First-principles data

* Pb4(CO3)I6·H2O (P21/m), (012) surface: r2SCAN+rVV10 E_vac − E_VBM (semilocal DFT) 5.67 eV, EA (semi-local DFT) 3.24 eV
* Ta2Cr3Si (P63/mmc), (10-10) surface, slab: large: RPBE RPBE ΔE_ads(*H) -0.97 eV, RPBE ΔE_ads(*N) -2.44 eV, ΔE_H* − ΔE_N* (RPBE) 1.466 eV